Computed values

[r²SCAN] CdHf4C3 [P63/mmc]: E_f = -0.96 eV atom⁻¹